First-principles data

Crystal; Space group; Theory; Atomic volume [Å³ per atom]
Pt-Cd compound Pt3Cd2; C2/m, #12; GGA-PBEsol; 16.3